Relaxed structures from a DFT study of a free-standing (110) film of 10 cation layers cut from zinc blende (F-43m) GaN; indexed on a 4.5 × 4.5 × 4.5 Å cell, 2×2 cell, with 6 H2O taken up on each face per 57 Å² cell

They can include metastable forms, forms that only their symmetry keeps from distorting, and reference structures, such as a clean host or a free molecule. Many lattices were held, and may come from another functional. Learned potentials proposed many of the starting structures, and made any amorphous part.

A film (40 Ga, 24 H, 40 N and 12 O atoms), relaxed in r2SCAN+rVV10:
116
Lattice="6.3653 0 0 0 9.002 0 0 0 36.6" pbc="T T F"
H 5.586 7.056 6.988
N 5.487 7.097 7.995
H 4.55 6.775 8.226
H 5.576 8.077 8.268
H 0.273 3.812 8.354
H 5.046 3.88 8.803
N 5.969 3.534 9.063
H 0.193 6.173 9.119
H 5.974 2.505 9.159
H 0.996 0.928 9.267
H 3.71 1.416 9.274
H 2.559 5.558 9.337
O 0.052 0.805 9.484
O 2.959 0.873 9.531
O 3.464 5.266 9.57
O 0.772 5.824 9.844
H 4.765 7.314 10.377
H 1.515 7.278 10.487
Ga 0.057 4.442 10.897
Ga 3.185 0.01 11.133
Ga 0.02 8.993 11.137
Ga 3.21 4.457 11.189
N 4.781 7.912 11.206
O 1.633 3.421 11.304
N 1.617 7.936 11.28
O 4.778 3.446 11.383
N 0.003 1.132 12.716
N 3.196 1.131 12.725
N 3.178 5.604 12.746
N 6.36 5.55 12.656
Ga 4.792 6.687 12.732
Ga 1.599 2.223 12.766
Ga 4.784 2.227 12.805
Ga 1.566 6.693 12.752
N 1.592 3.353 14.34
Ga 3.182 4.479 14.339
Ga 6.363 4.481 14.283
N 1.589 7.852 14.332
N 4.78 7.852 14.305
Ga 0.004 8.979 14.32
Ga 3.183 8.971 14.315
N 4.774 3.358 14.369
N 0.001 1.099 15.914
N 3.183 1.096 15.909
Ga 1.592 2.226 15.923
Ga 4.774 2.224 15.938
N 0.002 5.603 15.892
N 3.184 5.611 15.92
Ga 1.589 6.731 15.924
Ga 4.779 6.731 15.906
N 1.593 3.354 17.508
N 4.775 3.354 17.518
Ga 0.001 4.48 17.487
Ga 3.184 4.481 17.507
N 1.592 7.853 17.516
N 4.776 7.854 17.498
Ga 0.002 8.976 17.507
Ga 3.183 8.975 17.501
N 0.002 1.101 19.098
N 3.183 1.102 19.088
Ga 1.593 2.225 19.096
Ga 4.774 2.224 19.102
N 0.001 5.605 19.077
N 3.184 5.606 19.095
Ga 1.591 6.73 19.109
Ga 4.776 6.73 19.09
N 4.774 3.347 20.693
N 1.591 3.351 20.688
Ga 0 4.476 20.659
Ga 3.183 4.477 20.679
N 1.593 7.854 20.705
N 4.775 7.861 20.677
Ga 0.004 8.981 20.692
Ga 3.181 8.981 20.679
N 6.364 5.609 22.229
N 0.005 1.101 22.294
N 3.179 1.101 22.269
Ga 1.594 2.228 22.281
Ga 4.774 2.22 22.287
N 3.183 5.605 22.262
Ga 1.589 6.732 22.315
Ga 4.773 6.73 22.259
Ga 0.008 4.479 23.794
Ga 3.19 4.475 23.835
Ga 3.156 8.944 23.848
N 1.593 3.384 23.885
N 4.787 3.382 23.877
N 1.585 7.802 23.942
N 4.767 7.856 23.853
Ga 0.016 8.937 23.866
O 0.002 5.699 25.214
N 3.207 1.186 25.321
O 3.222 5.673 25.297
N 0.006 1.16 25.392
Ga 4.799 6.709 25.41
Ga 1.61 2.242 25.463
Ga 4.776 2.26 25.469
Ga 1.646 6.695 25.702
H 3.106 0.528 26.114
H 6.355 0.561 26.221
O 2.363 8.075 26.755
O 5.056 7.522 27.027
O 1.638 3.058 27.117
O 4.553 3.122 27.072
H 2.581 3.18 27.337
H 5.318 3.637 27.343
H 4.152 7.813 27.262
H 1.193 4.761 27.44
N 1.189 5.79 27.535
H 1.786 8.425 27.48
H 0.265 6.137 27.793
H 1.857 6.068 28.246
H 0.81 1.332 28.327
H 6.145 0.034 28.378
N 0.718 0.354 28.605
H 0.819 0.317 29.612

A film (40 Ga, 24 H, 40 N and 12 O atoms), relaxed in r2SCAN+rVV10:
116
Lattice="6.3653 0 0 0 9.002 0 0 0 36.8" pbc="T T F"
H 0.84 7.026 7.018
N 0.91 7.071 8.027
H 1.835 6.735 8.289
H 0.828 8.052 8.293
H 6.1 3.828 8.402
H 1.326 3.893 8.853
N 0.401 3.551 9.113
H 0.396 2.523 9.211
H 6.184 6.177 9.158
H 5.388 0.934 9.295
H 2.609 1.356 9.277
H 3.824 5.578 9.387
O 6.329 0.816 9.524
O 3.398 0.895 9.575
O 2.917 5.289 9.616
O 5.609 5.848 9.895
H 1.601 7.332 10.428
H 4.855 7.303 10.53
Ga 6.315 4.463 10.948
Ga 3.182 0.03 11.177
Ga 6.35 0.012 11.184
Ga 3.163 4.479 11.236
N 1.587 7.931 11.257
N 4.752 7.959 11.324
O 4.739 3.443 11.353
O 1.593 3.471 11.433
N 0.008 5.572 12.706
N 0 1.155 12.761
N 3.172 1.152 12.77
Ga 4.768 2.245 12.814
N 3.192 5.627 12.794
Ga 1.578 6.707 12.783
Ga 4.803 6.716 12.797
Ga 1.585 2.25 12.851
Ga 0.004 4.503 14.333
Ga 6.364 -0.001 14.364
N 1.594 3.38 14.416
N 4.776 3.375 14.388
Ga 3.186 4.501 14.388
N 1.587 7.874 14.356
N 4.78 7.875 14.376
Ga 3.184 8.993 14.36
N 0 5.626 15.942
N 0.001 1.121 15.96
N 3.183 1.117 15.957
Ga 1.593 2.246 15.985
Ga 4.775 2.247 15.97
N 3.183 5.634 15.968
Ga 1.588 6.754 15.959
Ga 4.778 6.754 15.966
Ga 0 4.503 17.537
N 1.592 3.377 17.566
N 4.774 3.376 17.556
Ga 3.182 4.503 17.554
N 1.591 7.875 17.555
N 4.775 7.877 17.556
Ga 0 8.999 17.553
Ga 3.182 8.998 17.551
N 0 1.124 19.143
N 3.181 1.124 19.139
Ga 4.773 2.247 19.144
N 3.182 5.627 19.144
N 6.364 5.627 19.128
Ga 4.774 6.753 19.144
Ga 1.59 2.248 19.151
Ga 1.591 6.753 19.152
Ga 0.002 0.002 20.735
Ga 3.178 0.004 20.733
N 1.588 3.372 20.744
N 4.773 3.368 20.738
Ga 3.18 4.496 20.726
Ga 6.362 4.499 20.712
N 1.591 7.877 20.748
N 4.771 7.885 20.73
N 0.003 1.119 22.336
N 3.176 1.127 22.327
Ga 4.774 2.241 22.333
Ga 1.589 2.25 22.338
N 3.178 5.623 22.307
N 6.36 5.633 22.282
Ga 4.765 6.751 22.31
Ga 1.588 6.754 22.358
N 1.585 3.406 23.944
N 4.783 3.405 23.921
Ga 0.003 4.507 23.853
Ga 3.184 4.491 23.876
N 4.753 7.876 23.904
Ga 0.011 8.941 23.9
Ga 3.151 8.981 23.913
N 1.593 7.823 23.983
O 0.01 5.745 25.258
N 6.349 1.149 25.411
N 3.188 1.24 25.401
O 3.226 5.675 25.352
Ga 1.57 2.261 25.525
Ga 4.782 2.28 25.509
Ga 4.796 6.727 25.461
Ga 1.649 6.715 25.741
H 3.084 0.582 26.192
H 6.333 0.559 26.246
O 2.304 8.131 26.782
O 5.008 3.186 27.091
O 4.991 7.546 27.082
O 1.43 3.024 27.195
H 4.08 7.844 27.28
H 0.471 3.103 27.371
H 4.181 3.505 27.465
H 1.414 4.753 27.485
N 1.279 5.775 27.575
H 1.764 8.352 27.581
H 0.312 5.962 27.832
H 1.887 6.144 28.297
H 6.111 8.681 28.392
H 0.67 1.04 28.572
N 0.619 0.045 28.775
H 0.588 8.946 29.782

A film (40 Ga, 24 H, 40 N and 12 O atoms), relaxed in r2SCAN+rVV10:
116
Lattice="6.3653 0 0 0 9.002 0 0 0 36.8" pbc="T T F"
H 2.59 3.029 6.998
N 2.303 3.237 7.947
H 2.854 4.025 8.28
H 2.574 2.442 8.532
H 0.475 3.557 8.631
H 5.192 3.867 8.877
H 0.221 5.828 9.152
H 0.86 0.835 9.338
H 4.072 0.879 9.339
N 6.045 3.494 9.289
H 5.915 2.487 9.466
H 2.569 5.753 9.606
O 6.327 0.772 9.692
O 3.188 0.929 9.728
O 3.429 5.36 9.824
O 0.499 5.959 10.063
H 4.799 7.314 10.587
H 1.513 7.342 10.652
Ga 0.021 4.444 11.096
Ga 3.208 0.021 11.326
Ga 3.188 4.475 11.406
N 4.781 7.905 11.423
Ga 0.011 8.985 11.352
O 1.618 3.437 11.501
N 1.628 7.955 11.469
O 4.754 3.475 11.594
N 3.187 1.141 12.92
N 6.361 1.146 12.914
N 0.001 5.559 12.854
Ga 4.791 6.688 12.937
Ga 1.592 2.235 12.966
Ga 4.773 2.239 13
N 3.171 5.617 12.963
Ga 1.568 6.707 12.952
N 1.59 3.361 14.541
Ga 3.179 4.487 14.548
Ga 6.363 4.49 14.483
N 1.583 7.866 14.528
N 4.776 7.862 14.508
Ga 3.18 8.982 14.511
Ga 6.363 8.991 14.52
N 4.772 3.367 14.568
N 3.181 1.105 16.108
N 6.363 1.109 16.116
Ga 1.59 2.233 16.124
Ga 4.772 2.234 16.138
N 3.18 5.623 16.126
N 6.365 5.614 16.091
Ga 1.586 6.743 16.121
Ga 4.776 6.742 16.108
N 1.591 3.364 17.708
N 4.773 3.365 17.718
Ga 3.181 4.491 17.71
Ga 6.364 4.491 17.687
N 1.589 7.863 17.715
N 4.774 7.864 17.701
Ga 0 8.986 17.709
Ga 3.181 8.985 17.701
N 0 1.113 19.299
N 3.181 1.112 19.288
Ga 1.591 2.236 19.297
Ga 4.773 2.235 19.303
N -0.001 5.615 19.278
N 3.182 5.616 19.298
Ga 1.59 6.74 19.308
Ga 4.774 6.74 19.291
N 1.59 3.361 20.889
N 4.773 3.357 20.894
Ga 3.182 4.487 20.881
Ga 6.364 4.485 20.86
N 1.591 7.864 20.904
N 4.774 7.872 20.878
Ga 0.003 8.992 20.892
Ga 3.179 8.992 20.88
N 6.363 5.619 22.43
N 0.005 1.111 22.494
N 3.178 1.112 22.47
Ga 1.593 2.238 22.483
Ga 4.773 2.23 22.488
N 3.181 5.616 22.463
Ga 1.587 6.742 22.515
Ga 4.772 6.74 22.459
Ga 0.007 4.489 23.995
Ga 3.189 4.486 24.036
Ga 3.154 8.956 24.05
N 1.592 3.395 24.085
N 4.785 3.393 24.077
N 1.583 7.813 24.142
N 4.765 7.868 24.052
Ga 0.014 8.949 24.067
O 6.364 5.71 25.414
N 3.205 1.198 25.522
O 3.219 5.685 25.497
N 0.005 1.172 25.594
Ga 4.795 6.722 25.609
Ga 1.608 2.255 25.664
Ga 4.775 2.271 25.67
Ga 1.643 6.706 25.901
H 3.103 0.538 26.314
H 6.355 0.573 26.423
O 2.357 8.088 26.954
O 5.053 7.532 27.227
O 1.64 3.077 27.315
O 4.548 3.139 27.269
H 2.584 3.204 27.529
H 5.299 3.682 27.525
H 4.149 7.823 27.463
H 1.185 4.778 27.645
N 1.183 5.807 27.737
H 1.776 8.447 27.671
H 0.26 6.159 27.992
H 1.851 6.087 28.446
H 0.828 1.378 28.518
H 6.139 0.103 28.593
N 0.723 0.402 28.797
H 0.846 0.362 29.802

A film (40 Ga, 24 H, 40 N and 12 O atoms), relaxed in r2SCAN+rVV10:
116
Lattice="6.3653 0 0 0 9.002 0 0 0 37" pbc="T T F"
H 0.604 7.525 6.992
N 0.89 7.734 7.941
H 0.338 8.523 8.272
H 0.618 6.941 8.527
H 2.715 8.061 8.628
H 4.362 8.371 8.876
H 2.977 1.335 9.152
H 2.336 5.337 9.33
H 5.482 5.384 9.338
N 3.509 8 9.287
H 3.64 6.992 9.465
H 0.626 1.252 9.599
O 3.233 5.277 9.688
O 0.001 5.436 9.726
O 6.13 0.862 9.817
O 2.695 1.465 10.061
H 4.756 2.822 10.587
H 1.677 2.85 10.648
Ga 3.168 8.951 11.094
Ga 3.179 4.493 11.349
Ga 6.348 4.531 11.325
N 4.774 3.413 11.423
Ga 0 8.985 11.403
N 1.563 3.463 11.466
O 1.571 7.947 11.5
O 4.801 7.985 11.592
N 3.188 1.068 12.854
Ga 1.622 2.216 12.949
Ga 4.763 2.198 12.937
N 0.001 5.651 12.919
N 3.193 5.657 12.911
N 0.017 1.126 12.959
Ga 1.596 6.746 12.965
Ga 4.781 6.75 12.999
Ga 3.191 0.001 14.483
N 1.606 3.377 14.523
N 4.777 3.371 14.509
Ga 0.008 4.491 14.512
Ga 3.191 4.502 14.518
N 1.599 7.873 14.54
Ga 0.009 8.999 14.544
N 4.782 7.88 14.566
N 0.008 1.134 16.12
N 3.189 1.125 16.094
Ga 1.602 2.254 16.114
Ga 4.778 2.253 16.112
N 0.007 5.618 16.11
N 3.191 5.623 16.112
Ga 1.599 6.747 16.123
Ga 4.782 6.748 16.136
Ga 0.008 0.004 17.704
Ga 3.19 0.004 17.691
N 1.6 3.377 17.704
N 4.78 3.374 17.708
Ga 0.007 4.497 17.704
Ga 3.191 4.499 17.704
N 1.598 7.878 17.708
N 4.782 7.88 17.716
N 0.008 1.13 19.288
N 3.19 1.126 19.287
Ga 1.6 2.254 19.292
Ga 4.781 2.254 19.306
N 0.007 5.626 19.295
N 3.192 5.628 19.29
Ga 1.599 6.75 19.297
Ga 4.782 6.751 19.3
N 1.601 3.387 20.876
N 4.781 3.377 20.904
Ga 0.005 4.506 20.889
Ga 3.194 4.507 20.882
N 1.599 7.87 20.891
N 4.783 7.876 20.89
Ga 0.008 9.001 20.866
Ga 3.19 9 20.874
N 0.009 1.131 22.434
N 3.19 1.124 22.457
Ga 1.601 2.251 22.453
Ga 4.782 2.254 22.516
N 0.003 5.625 22.491
N 3.198 5.63 22.474
Ga 1.6 6.745 22.488
Ga 4.783 6.756 22.483
Ga 0.008 0.003 24.001
N 1.609 3.379 24.039
Ga 3.213 4.469 24.049
Ga 3.187 9 24.034
N 4.779 3.321 24.145
Ga 6.354 4.451 24.062
N 1.593 7.906 24.08
N 4.785 7.911 24.089
O 0.027 1.237 25.409
O 3.162 1.199 25.499
N 3.154 5.716 25.532
Ga 1.592 2.237 25.596
N 0 5.667 25.576
Ga 4.77 6.747 25.651
Ga 1.573 6.785 25.674
Ga 4.76 2.204 25.905
H 3.268 5.104 26.349
H 6.348 5.076 26.412
O 4.286 3.72 26.938
O 1.355 3.122 27.179
O 4.82 7.533 27.312
O 1.596 7.686 27.275
H 2.215 3.515 27.397
H 5.226 0.245 27.536
N 5.097 1.253 27.714
H 0.712 7.636 27.664
H 3.922 7.591 27.667
H 4.567 3.59 27.847
H 5.95 1.623 28.126
H 4.302 1.316 28.371
H 2.206 0.2 28.474
H 1.925 1.783 28.725
N 2.475 0.995 29.059
H 2.188 0.788 30.008

A film (40 Ga, 24 H, 40 N and 12 O atoms), relaxed in r2SCAN+rVV10:
116
Lattice="6.3653 0 0 0 9.002 0 0 0 36.9" pbc="T T F"
H 1.946 8.676 6.995
H 5.038 6.88 7.304
N 1.872 8.623 8.003
H 0.993 0.052 8.293
N 5.036 7.051 8.302
H 1.814 7.64 8.254
H 4.995 8.053 8.447
H 4.19 6.631 8.704
H 2.922 0.52 9.019
H 6.096 6.078 9.221
H 5.252 0.986 9.526
H 2.091 5.638 9.529
O 6.212 0.908 9.713
O 0.382 5.471 9.677
O 3.058 5.577 9.716
O 3.41 0.972 9.774
H 1.599 2.802 10.477
H 4.744 2.85 10.455
Ga 0.015 4.532 11.165
Ga 3.163 4.534 11.19
N 1.59 3.389 11.317
N 4.77 3.449 11.286
Ga 3.201 8.986 11.271
Ga 6.348 8.982 11.263
O 1.591 7.992 11.423
O 4.777 7.93 11.463
N 3.195 1.117 12.849
N 6.361 1.116 12.845
Ga 1.595 2.223 12.848
Ga 4.778 2.249 12.83
N 0.004 5.628 12.811
N 3.175 5.631 12.827
Ga 1.589 6.729 12.857
Ga 4.773 6.706 12.895
N 1.592 3.369 14.426
N 4.776 3.378 14.42
Ga 0.005 4.496 14.416
Ga 3.179 4.495 14.423
N 1.592 7.868 14.439
Ga 3.188 8.991 14.437
Ga 6.363 8.992 14.434
N 4.776 7.862 14.458
N 0 1.123 16.018
N 3.185 1.123 16.021
Ga 1.592 2.246 16.018
Ga 4.775 2.25 16.017
N 0.003 5.614 16.018
N 3.183 5.615 16.02
Ga 1.593 6.742 16.027
Ga 4.775 6.738 16.039
N 1.593 3.369 17.608
N 4.775 3.367 17.615
Ga 0.002 4.49 17.61
Ga 3.184 4.49 17.61
N 1.593 7.871 17.614
N 4.776 7.871 17.62
Ga 0.001 8.997 17.605
Ga 3.185 8.997 17.61
N 0.002 1.121 19.19
N 3.184 1.12 19.2
Ga 1.593 2.246 19.197
Ga 4.776 2.246 19.212
N 0.001 5.617 19.201
N 3.185 5.619 19.197
Ga 1.593 6.74 19.203
Ga 4.775 6.741 19.205
N 1.594 3.378 20.781
N 4.775 3.368 20.81
Ga 3.188 4.497 20.789
Ga 6.364 4.497 20.796
N 1.593 7.862 20.797
N 4.777 7.867 20.795
Ga 0.002 8.992 20.77
Ga 3.185 8.991 20.783
N 0.002 1.123 22.339
N 3.184 1.117 22.365
Ga 1.595 2.242 22.358
Ga 4.776 2.246 22.422
N 3.191 5.622 22.38
N 6.363 5.617 22.397
Ga 1.594 6.737 22.394
Ga 4.777 6.747 22.389
N 1.602 3.373 23.942
Ga 0.001 8.997 23.908
Ga 3.182 8.993 23.941
Ga 6.348 4.444 23.968
Ga 3.206 4.463 23.955
N 1.587 7.898 23.986
N 4.778 7.904 23.994
N 4.773 3.315 24.051
O 0.021 1.232 25.314
O 3.157 1.193 25.405
N 3.145 5.71 25.438
Ga 1.587 2.232 25.5
N 6.358 5.661 25.482
Ga 4.762 6.74 25.556
Ga 1.565 6.779 25.581
Ga 4.754 2.199 25.81
H 3.261 5.098 26.256
H 6.34 5.069 26.318
O 4.282 3.716 26.843
O 1.351 3.12 27.081
O 4.81 7.527 27.216
O 1.586 7.687 27.179
H 2.213 3.51 27.298
H 5.219 0.24 27.44
N 5.09 1.248 27.618
H 0.703 7.635 27.569
H 3.912 7.588 27.57
H 4.562 3.586 27.753
H 5.943 1.617 28.032
H 4.294 1.312 28.274
H 2.196 0.201 28.373
H 1.917 1.785 28.619
N 2.466 0.997 28.956
H 2.178 0.793 29.905

A film (40 Ga, 24 H, 40 N and 12 O atoms), relaxed in r2SCAN+rVV10:
116
Lattice="6.3653 0 0 0 9.002 0 0 0 37" pbc="T T F"
H 2.78 7.674 6.995
N 2.423 7.798 7.934
H 2.847 8.627 8.349
H 2.713 6.997 8.497
H 0.655 8.011 8.654
H 5.36 8.207 8.81
H 0.178 1.357 9.182
H 0.905 5.218 9.311
H 4.061 5.349 9.328
N 6.209 7.923 9.294
H 6.127 6.909 9.482
H 4.149 1.236 9.685
O 0.007 5.216 9.671
O 3.18 5.421 9.722
O 3.241 0.925 9.827
O 6.211 1.524 10.069
H 1.582 2.82 10.611
H 4.883 2.86 10.631
Ga 6.347 8.944 11.093
Ga 3.199 4.523 11.324
Ga 3.186 0.005 11.404
N 1.63 3.416 11.442
Ga 0.028 4.479 11.354
N 4.779 3.445 11.464
O 1.616 7.987 11.506
O 4.738 7.968 11.566
N 0 1.061 12.863
Ga 1.572 2.198 12.947
N 0.01 5.662 12.903
N 3.178 5.653 12.913
N 3.186 1.126 12.972
Ga 4.801 2.206 12.955
Ga 4.772 6.741 12.986
Ga 1.596 6.763 12.961
N 1.585 3.373 14.514
N 4.781 3.378 14.522
Ga 0.003 4.505 14.516
Ga 3.18 4.492 14.509
N 1.595 7.874 14.545
Ga 0 8.997 14.486
N 4.776 7.868 14.558
Ga 3.188 8.994 14.55
N 0.001 1.122 16.093
N 3.185 1.131 16.125
Ga 1.589 2.25 16.11
Ga 4.779 2.253 16.117
N 0.003 5.62 16.114
N 3.184 5.615 16.107
Ga 1.594 6.744 16.124
Ga 4.775 6.742 16.133
Ga 3.185 -0.001 17.71
N 1.593 3.372 17.701
N 4.777 3.371 17.713
Ga 0.002 4.494 17.706
Ga 3.185 4.492 17.701
N 1.594 7.874 17.709
N 4.776 7.874 17.714
Ga 0.002 9 17.687
N 0.003 1.123 19.278
N 3.185 1.124 19.298
Ga 1.594 2.248 19.289
Ga 4.778 2.248 19.308
N 0.002 5.621 19.296
N 3.186 5.621 19.289
Ga 1.594 6.744 19.297
Ga 4.776 6.744 19.298
N 1.595 3.38 20.875
N 4.777 3.371 20.905
Ga 0 4.5 20.89
Ga 3.189 4.5 20.881
N 1.594 7.865 20.891
N 4.778 7.87 20.889
Ga 0.004 8.995 20.86
Ga 3.186 8.994 20.88
N 0.004 1.125 22.43
N 3.186 1.119 22.461
Ga 1.596 2.244 22.452
Ga 4.778 2.248 22.516
N 3.193 5.624 22.473
N 6.364 5.619 22.491
Ga 1.596 6.739 22.488
Ga 4.779 6.749 22.482
N 1.605 3.374 24.037
Ga 3.209 4.464 24.048
Ga 0.003 8.999 23.999
Ga 3.184 8.994 24.037
N 4.775 3.316 24.145
Ga 6.35 4.445 24.062
N 1.589 7.9 24.08
N 4.78 7.905 24.088
O 0.023 1.232 25.406
O 3.159 1.194 25.501
N 3.148 5.711 25.531
Ga 1.588 2.232 25.595
N 6.361 5.662 25.576
Ga 4.765 6.741 25.65
Ga 1.568 6.78 25.674
Ga 4.756 2.2 25.905
H 3.263 5.098 26.349
H 6.344 5.07 26.412
O 4.283 3.716 26.938
O 1.351 3.118 27.177
O 4.815 7.528 27.31
O 1.59 7.686 27.272
H 2.212 3.509 27.394
H 5.225 0.241 27.535
N 5.096 1.249 27.712
H 0.707 7.635 27.662
H 3.916 7.589 27.665
H 4.563 3.586 27.848
H 5.949 1.619 28.125
H 4.301 1.313 28.37
H 2.203 0.199 28.472
H 1.923 1.783 28.722
N 2.474 0.995 29.056
H 2.187 0.788 30.005
